DFT results

With optB88-vdW//rev-vdW-DF2, we obtain for the reaction ZrHCp2Cl* → ZrCp2Cl* + H* on Al-terminated D023-ZrAl3(110) (remark: the same calculation in rev-vdW-DF2 missed its lab check; an earlier saddle may be higher) an ETS − EIS, with the adsorbed reactant as initial state of 0.73 eV.